Simulation summary

[r2SCAN+rVV10 shifted to the HSE06 gap] As₂O₃ (diarsenic trioxide) [P4₂/n]: onset of direct absorption at 1 per μm = 4.84 eV, computed onset above band gap = 0.14 eV, onset of direct absorption at 10 per μm = 5.19 eV, direct absorption at 589 nm = 0.00 per μm, efficiency of an ideal solar cell 0.5 μm thick by direct absorption = 0.0 %
[r2SCAN+rVV10 shifted to the HSE06 gap] NaBr·2H₂O [P2₁/c]: onset of direct absorption at 1 per μm = 5.78 eV, computed onset above band gap = 0.05 eV, onset of direct absorption at 10 per μm = 6.43 eV, direct absorption at 589 nm = 0.00 per μm, efficiency of an ideal solar cell 0.5 μm thick by direct absorption = 0.0 %
[r2SCAN+rVV10 shifted to the HSE06 gap] C₁₄H₁₇IO₃ [P1̄]: onset of direct absorption at 1 per μm = 4.90 eV, computed onset above band gap = 0.02 eV, onset of direct absorption at 10 per μm = 5.02 eV, direct absorption at 589 nm = 0.00 per μm, efficiency of an ideal solar cell 0.5 μm thick by direct absorption = 0.0 %
[r2SCAN shifted to the HSE06 gap] Tb(HCO₂)₃ (terbium(III) formate) [R3m] (remark: 4f levels left out): onset of direct absorption at 1 per μm = 6.12 eV, computed onset above band gap = 0.24 eV, onset of direct absorption at 10 per μm = 7.01 eV, direct absorption at 589 nm = 0.00 per μm, efficiency of an ideal solar cell 0.5 μm thick by direct absorption = 0.0 %